DFT results

- pristine W(110), reaction Mo(NtBu)2(NMe2)2 → C12H29MoN4* + H* (by C-H scission; Mo(NtBu)2(NMe2)2 = bis(tert-butylimido)bis(dimethylamido)molybdenum), 1.48 nm² cell: rev-vdW-DF2//r2SCAN+rVV10 (remark: not checked against measurements) reaction energy (from the separated reactants to the adsorbed products, with the surface annealed) -5.70 eV
- formation of Al(CH<sub>3</sub>CH(CH<sub>2</sub>)CH<sub>3</sub>)3* and Cl* from Al(CH<sub>3</sub>CH(CH<sub>2</sub>)CH<sub>3</sub>)3Cl* on the Al<sub>3</sub>Ta(110) slab terminated by Al atoms: optB88-vdW//rev-vdW-DF2 (remark: the same calculation in rev-vdW-DF2 missed its lab check) activation barrier from the adsorbed reactant 0.46 eV
- gas-phase dissociation GeCl3(NEtMe)⁻ → GeCl3⁻ + NEtMe: ωB97M-V//ωB97X-D3(BJ) (remark: not checked against measurements) dissociation energy at 0 K 0.54 eV
- aqueous [WO2(C6H5O3)(OH)(H2O)], distorted octahedral, singlet, ligand bound by 1 carbonyl O and 1 phenolic O; ligand, in any protonation state: maltolate: ωB97M-V/SMD//B3LYP-D4 with no outer waters intrinsic atomic orbital charge on W 2.05 e, intrinsic atomic orbital charge on the maltolate ligand -0.32 e, intrinsic atomic orbital charge on the hydroxide ligand -0.40 e, mean intrinsic atomic orbital charge per oxo ligand -0.73 e, intrinsic atomic orbital charge on the water ligand 0.12 e, intrinsic atomic orbital charge on the most positive H 0.431 e
- gas-phase reaction RhCp(CO)(PMe3) → RhCp(PMe3) + CO: ωB97M(2)//PBE0-D3(BJ) (remark: not checked against measurements; a ground state's spin is unsure) bond dissociation enthalpy at 298 K 269.9 kJ/mol
- (20-23) symmetric tilt boundary about the [1-210] axis in hexagonal close-packed Ti: r2SCAN (remark: not checked against measurements) work of cleaving the perfect crystal on the boundary's planes 3.95 J/m²
- product complex that precedes separation into WF<sub>5</sub> and SiF(OSiH<sub>3</sub>)<sub>3</sub> in the vapor-phase WF<sub>6</sub> + Si(OSiH<sub>3</sub>)<sub>3</sub> reaction, doublet; second reactant: a molecular model of an E′ centre, which is a threefold Si with an unpaired electron; surface modeled: silica: r2SCAN-D4//ωB97X-D3(BJ) (ωB97X-V for some structures) (remark: not checked against measurements; strong spin-orbit coupling is left out) enthalpy at 298 K relative to the separated reactants -233.6 kJ/mol
- the gas-phase dissociative electron attachment e⁻ + CoCp(PH3) → Co(PH3) + Cp⁻: r2SCAN-D4//ωB97X-D3(BJ) (remark: not checked against measurements; a ground state's spin is unsure) thermochemical threshold energy at 0 K 2.25 eV
- ZnTe (F-43m), Sb on Zn's site: G₀W₀@r2SCAN + r2SCAN+rVV10 relaxation energies (remark: spin-orbit coupling matters here, and is left out; not converged with the cell's size; not checked against measurements) transition level above valence band (+1/0) 1.51 eV, transition level above valence band (0/-1) 1.82 eV
- (100) surface of Si<sub>0.5</sub>Ge<sub>0.5</sub> in the 2×1 reconstruction with one H at each end of every dimer, etch step (*Ge)2Si(OH)2 + H2O(g) → (*Ge)Si(OH)3 + *GeH (H2O breaking the Si-Ge back bond; once the site has reacted with 1 H2O), at the Si that starts bonded to O at 1.64, O at 1.65, Ge at 2.38 and Ge at 2.39 Å, whose 2.38 Å bond breaks, 1.22 nm² cell: r2SCAN+rVV10 (remark: one random arrangement of the alloy) change in the cell's outward dipole (at the transition state, from the surface before the step) -0.06 e Å, Hirshfeld charge of the reacting Ge atom (at the transition state) -0.10 e, Hirshfeld charge of the reacting Si atom (at the transition state) 0.39 e, Hirshfeld charge of the reacting O atom (at the transition state) -0.12 e, Hirshfeld charge of the reacting H atom (at the transition state) 0.14 e, change in the cell's outward dipole (with the products adsorbed, from the surface before the step) -0.12 e Å
- N on O's site in amorphous In2O3, at an O site originally bonded to In at 2.07 Å, In at 2.08 Å, In at 2.14 Å: r2SCAN (remark: a learned potential made the glass; not checked against measurements, and a related check on crystals missed; a single hole may be bound too weakly; one site in one model) effective correlation energy U 0.75 eV
- surface reaction SiHN(CH<sub>3</sub>)<sub>2</sub>(a) → N(CH<sub>3</sub>)<sub>2</sub>(a) + SiH(a) on ZrSi<sub>2</sub>(021) terminated by Si (cell with c < a < b): harmonic transition-state theory on RPBE//rev-vdW-DF2 log10 of the forward rate constant in s⁻¹ (200 °C) 5.6, log10 of the forward rate constant in s⁻¹ (300 °C) 6.8, log10 of the forward rate constant in s⁻¹ (400 °C) 7.6, log10 of the backward rate constant in s⁻¹ (300 °C, per site at unit coverages) 3.9
- gaseous MoPhF5, name: pentafluoro(phenyl)molybdenum: ωB97M-V//ωB97X-D3(BJ) (remark: not checked against measurements; far from the other functionals) anion vertical detachment energy 4.55 eV
- Cl adatom on clean Cu(110), coverage 0.93 per nm²: RPBE (remark: the same calculation in r2SCAN+rVV10 missed its lab check) adsorption energy (negative if bound) -3.28 eV, adsorption energy (against half a free Cl2 molecule) -1.98 eV
- a-InGaZnO<sub>4</sub> with OH coverage of 6.9 nm⁻², O atom (in CH4AlO; bonded to H and Al; accepting an H bond from O) of the adsorbed product of the step O-AlMe2* + H2O → O-AlMe(OH)* + CH4 (earlier: AlMe3 monomer binds at O-H and loses Me as CH4), coverage 0.86 per nm²: PBEsol ΔSCF on r2SCAN+rVV10 geometries (remark: its lab check passed, but had no case like this; one small patch, and a learned potential made the glass; the surface is metastable, as it has a lower form; the product may have lower forms) core-level O 1s binding energy (from the vacuum level of the adsorbate-free surface, calibrated to one measured line) 535.63 eV, core-level O 1s binding-energy shift (relative to the substrate's own line) 0.98 eV
- adsorbate-free TiN(100), ordered monolayer of the carboxylic acid C11H5F17O2 (R-COOH → RCOO* + ½ H2, R = 1H,1H,2H,2H-perfluorodecyl): optB88-vdW on rev-vdW-DF2 geometries (remark: not checked against measurements; a small difference, which magnifies errors) reaction energy per added molecule (on going from 2.80 to 3.20 per nm², negative if favourable) -3.6 eV, reaction energy per added molecule (on going from 3.20 to 3.74 per nm², negative if favourable) -3.7 eV
- pristine Mo(110), reaction MoCl5 → MoCl4* + Cl* at a full inhibitor layer of pyridine (bound by pyridine → C5H4N* + ½ H2; 4.6 per nm²), 1.54 nm² cell, gas at 10 Pa: transition-state theory on r2SCAN+rVV10 (remark: not checked against measurements; each molecule is taken to wait as the bound ion; the adsorbed precursor is ionized, so this holds only at about one per cell; with estimated vibrations) log10 of the forward rate per site in s⁻¹, ignoring the reverse reaction (400 °C) 4.1
- Mo3Al (Pm-3n): r2SCAN (remark: not checked against measurements) bulk ballistic conductance per area at 300 K (along [111]) 0.512 ×10¹⁵ S/m²
- gaseous ZrBr4, name: zirconium tetrabromide: r2SCAN-D4//ωB97X-D3(BJ) (remark: not checked against measurements) adiabatic ionization energy 10.20 eV, vertical electron affinity 1.19 eV, adiabatic electron affinity 1.69 eV, anion vertical detachment energy 2.04 eV
- MgO, defect pair of the Mg vacancy and a F dopant on an O site, in its lowest form at each charge: DD-r2SCAN (remark: not checked against measurements) relaxation volume (charge -1, Fermi level at the valence band top) 2.4 Å³, relaxation volume (charge -1, Fermi level at the conduction band bottom) -8.0 Å³, slope of the formation energy with tensile biaxial strain in the (001) plane (charge -1, Fermi level at the valence band top, minimum over orientations) -62 meV/%, slope of the formation energy with tensile biaxial strain in the (001) plane (charge -1, Fermi level at the valence band top, maximum over orientations) -25 meV/%, slope of the formation energy with tensile strain under uniaxial stress along [110] (charge -1, Fermi level at the valence band top, minimum over orientations) -29 meV/%, slope of the formation energy with tensile strain under uniaxial stress along [110] (charge -1, Fermi level at the valence band top, maximum over orientations) -12 meV/%
- low-density non-crystalline SiO<sub>2</sub>, reaction Si-O + H2O → Si-OH + H-O of one molecule with one Si-O bond, mean over 3 typical bonds: rev-vdW-DF2 on r2SCAN+rVV10 geometries (remark: the same calculation in r2SCAN+rVV10 missed its lab check on reaction energies; the glass is a bond-switching model) reaction energy (from the free gas and the empty glass, negative if favourable) 0.39 eV
- pseudomorphic tantalum on rhodium (111), 2 monolayers: r2SCAN+rVV10 (remark: the slab's magnetism may be an artefact) work function 5.57 eV, shortest distance from the first layer to substrate Rh 2.72 Å, Bader charge per atom of the first layer 0.43 e, magnitude of the top layer's Hirshfeld spin moment per atom 0.00 μB, top layer's d-band centre relative to the Fermi level 0.99 eV
- Ti(CH<sub>3</sub>)Cl<sub>2</sub> on the Si-terminated (111) surface of C54-phase TiSi<sub>2</sub>: optB88-vdW//rev-vdW-DF2 (remark: the same calculation in rev-vdW-DF2 missed its lab check; a pose that displaces a surface atom is lower) formation energy (against Ti(s), CH4(g), HCl(g) and H2(g)) -2.90 eV
- gas-phase dissociative ionization e⁻ + ZrCl2(NMe2)2 → ZrCl(NMe2)2⁺ + Cl + 2 e⁻: PBE0-D3(BJ)//ωB97X-D3(BJ) (remark: not checked against measurements) thermochemical threshold energy at 0 K 11.06 eV
- Mo_2 supported on CH<sub>3</sub>-passivated Si(111), every top-layer Si atom capped by a single CH<sub>3</sub>, lowest form found, unreacted with the surface: HSE06+D3(BJ)//r2SCAN+rVV10 (remark: the same calculation in r2SCAN+rVV10 missed its lab check; an atom lies within the surface; includes the cost of raising sunken adatoms to the surface; rests on an intact structure that is metastable against reacting with the surface) binding energy per atom against isolated adatoms (positive if bound) -0.51 eV, energy to detach one atom as an isolated adatom -1.02 eV
- Fe on W's site beside a vacancy of Se in free-standing monolayer 2H-WSe2: r2SCAN+rVV10 (remark: such values missed their lab check) transition level above valence band (-1/-2) 2.01 eV, transition level below conduction band (-1/-2) -0.30 eV, transition level relative to the vacuum level (-1/-2) -3.34 eV
- w-GaN:Sc with Sc at 12.5% of cation sites, stress-free, one quasi-random Ga42Sc6N48 cell, uniform polarization reversal through the layered hexagonal structure: LDA (remark: the same calculation in r2SCAN+rVV10 missed its lab check; real films switch at far lower fields) intrinsic coercive field from the path's steepest slope (forward) 32.7 MV/cm, intrinsic coercive field from the path's steepest slope (backward) 32.7 MV/cm
- 4H-SiC (space group P6₃mc) in which As replaces 6.25% of the C atoms (3.0×10²¹ cm⁻³), periodic array of neutral dopants, site beside 4 Si (hexagonal), at the undoped r2SCAN lattice, site symmetry 3m, no spin-orbit coupling: HSE06 on r2SCAN geometries (remark: not checked against measurements; another form is close in energy, and other methods may prefer it; its carriers are neither clearly free nor bound; the conduction band edge is ill-defined) shift on doping of the fourth-lowest level into which the conduction band edge splits 0.234 eV, spectral weight of the fourth-lowest level into which the conduction band edge splits 21 %
- a-In-Ga-Zn-O (In:Ga:Zn = 2:1:2) containing an H_i defect, mean over samples: HISS (remark: a learned potential made the glass; not checked against measurements) transition level below conduction band (+1/-1, between each charge's most stable site, counting only the hydride at -1) -0.75 eV
- a-InZnO (In:Zn = 1:3), O atom (bonded to 1 In and 2 Zn; 3.81 Å from the defect) at interstitial H (charge -1; as a hydroxyl; nearest metals Zn at 2.3 Å, Zn at 2.5 Å, Zn at 2.6 Å, In at 2.7 Å and Zn at 3.0 Å): r2SCAN (remark: not checked against measurements; a learned potential made the glass; it may ionize in a larger cell; metals trap two of the electrons, and in HSE06 such forms are almost never as stable as charge +1; without the cell's charged background, about 0.2 eV higher per unit of positive charge; with the core hole its sign may differ) initial-state O 1s binding-energy shift (relative to its element's mean in the defect-free film) -0.51 eV, initial-state O 1s binding-energy shift (relative to the same atom without the defect) -0.01 eV
- pristine NiAl (110) facet, Si atom (bonded to 4 I) of intact adsorbed SiI4, coverage 1.08 per nm²: RPBE ΔSCF on r2SCAN+rVV10 geometries (remark: not checked against measurements; at best metastable, as a reacted form is lower; a charge-transfer final state, so the main line may lie higher) core-level Si 2p3/2 binding-energy shift (relative to Si bonded to 4 I in gaseous SiI4, after adding the adsorbate-free surface's work function) -2.74 eV
- appearance of Ni⁺ from gas-phase NiI under electron impact (co-products: I + 2 e⁻): CCSD(T)//ωB97X-D3(BJ) (remark: not checked against measurements; includes a large, rough spin-orbit shift) thermochemical threshold energy at 0 K 10.47 eV